{"formula": "unsupported (0001) nanosheet of 10 cation layers taken from the wurtzite polymorph of ZnO (P6_3mc)", "case": "2 each of F⁻ and H⁺ adsorbed on the positive and negative surfaces, respectively, per 2×2 cell of 36 Å²", "xc": "LDA on r2SCAN+rVV10 geometries", "remark": "not checked against measurements", "surface energy γ (mean of both faces, relative to the crystal and free HF at 0 K) [J m-2]": 0.38, "ΔE vs. bulk WZ (P63mc) + free HF at 0 K [meV per cation]": 42.6, "energy of reaction of the pristine film with HF, per charge pair formed on its faces (negative if exothermic) [eV]": -3.356}
{"formula": "A-type La₂O₃", "case": "Co(La), charge 0, spin 2, about Cs symmetry, nucleus: La with 7 O at 2.36 to 2.73 Å, 3.96 Å from the atom with the most spin, mean of 2 alike", "xc": "DD-PBE0 on HSE06 geometries", "net spin within the atom's Voronoi cell [electrons]": 0.005}
{"formula": "HfZrO₄", "sg": "Pc", "case": "Mg(Hf)–C(O), polar orthorhombic phase, Hf and Zr in alternate (001) planes, charge -2, on the O site with 2 Hf at 2.04 to 2.14 Å and 1 Zr at 2.17 Å, atom: Mg with 6 O at 1.98 to 2.40 Å and 1 C at 2.21 Å, part of the defect", "xc": "DFT (r2SCAN)", "net Bader charge on Mg in the ground state [e]": 1.69}
{"formula": "clean NiSi(010) (Pnma setting, b the shortest axis)", "case": "C atom (bonded to 3 H and N; one of 6 alike) of intact adsorbed HfCp(NMe2)3, adsorbed at a surface density of 0.44 × 10¹⁴ per cm²", "xc": "r2SCAN ΔSCF on r2SCAN+rVV10 geometries", "remark": "not checked against measurements; the thin slab distorts; the surface is metastable, as it has a lower form", "C 1s CLS (ref.: C bonded to 3 H and N in HfCp(NMe2)3 gas, WF of adsorbate-free surface added) [eV]": -0.24, "initial-state part of the C 1s shift (relative to C bonded to 3 H and N in gaseous HfCp(NMe2)3, after adding the adsorbate-free surface's work function) [eV]": 1.61, "final-state (screening) part of the C 1s shift (relative to C bonded to 3 H and N in gaseous HfCp(NMe2)3, after adding the adsorbate-free surface's work function) [eV]": -1.85}
{"formula": "the aqueous equilibrium [Sr(C3H3O4)(H2O)6]⁺ + H2O ⇌ [Sr(C3H2O4)(H2O)7] + H⁺", "case": "ligand, in any protonation state: malonate", "xc": "PBE0-D3(BJ)/SMD//B3LYP-D4 with no outer waters and a literature proton hydration energy", "remark": "the same calculation in ωB97M-V/SMD missed its lab check; the method's mean absolute error on like measurements is 4.1 log units", "acid dissociation exponent at 25 °C": 8.5}
{"formula": "hydroxylated α-cristobalite SiO₂(101) (single silanols, 4.9 OH/nm²)", "case": "band of the O-H stretch of weakly hydrogen-bonded OH bonded to Si (one mode per cell) at the reacting site after the step O-HfCl3* + glycol → O-HfCl2(OCH2CH2OH)* + HCl (earlier: HfCl4 binds at O-H and loses Cl as HCl), 1.6 nm² supercell", "xc": "DFT-PBEsol", "remark": "such values missed their lab check in r2SCAN+rVV10; another conformer than in r2SCAN+rVV10; the product may have lower forms", "harm. freq. [cm-1]": 3602}
{"formula": "an intermediate of the gas-phase ligand exchange TaF5 + Ga(CH3)3 → Ta(CH3)F4 + Ga(CH3)2F", "case": "singlet, with both the old and the new bonds", "xc": "PW6B95-D3(BJ)//ωB97X-D3(BJ)", "remark": "not checked against measurements", "ΔH(298 K) relative to separated reactants [kJ mol⁻¹]": -60.1}
{"formula": "(Y, Mo)-codoped t-HfO₂ (P42/nmc) with dopants on 12.5% and 6.25% of cation sites, respectively", "case": "cell and ions relaxed to zero stress, single Hf₂₆Y₄Mo₂O₆₄ SQS cell", "xc": "hybrid DFT (HSE06)", "remark": "not checked against measurements; the tetragonal cell is distorted, and is tetragonal only on average", "calculated energy band gap (counting any defect levels) [eV]": 3.80}
{"formula": "oxidative attack of H₂SO₅ on the Si–Si bond of SiH(OH)₂–SiH₃ (a cluster representing silicon) in water", "case": "3 further explicit H2O molecules, [etchant] 1 M, preassociated, alternative path, multistep oxidation pathway", "xc": "r2SCAN-D4/SMD//B3LYP-D4", "remark": "this method missed its lab check", "free energy of activation ΔG_act (25 °C, max. rise from reactants or any prior minimum) [kJ mol⁻¹]": 41.6}
{"formula": "α-Al₂O₃", "case": "Ca(Al)–C(O), charge state -1, total spin 1, approximate point group C1", "xc": "PBEsol on HSE06 geometries", "remark": "such values missed their lab check; not corrected for spin contamination; values under 150 MHz may be the supercell's", "spin-spin contribution to the zero-field splitting D [MHz]": 19552, "spin-spin ZFS parameter abs(ESS) [MHz]": 91}
{"formula": "polar orthorhombic (Pca21) Hf0.25Zr0.75O2 with Ti on 3.12% of the cation sites", "case": "stress-free, one quasi-random Zr24Hf7TiO64 cell, uniform polarization reversal with the polar and spacer layers swapping roles", "xc": "DFT (r2SCAN)", "remark": "the same calculation in r2SCAN+rVV10 missed its lab check; another path to the same state is lower; real films switch at far lower fields", "intrinsic coercive field for forward switching, from the steepest slope of the energy path [MV/cm]": 12.2, "intrinsic coercive field from max. dE/dP along the path, backward switching [MV/cm]": 12.3}
{"formula": "Si(CH₃)(N(CH₃)₂) surface species on W(110)", "xc": "optB88-vdW//rev-vdW-DF2", "remark": "the same calculation in rev-vdW-DF2 missed its lab check", "energy of formation from CH₄(g), SiH₄(g), NH₃(g) and H₂(g) [eV]": -0.48}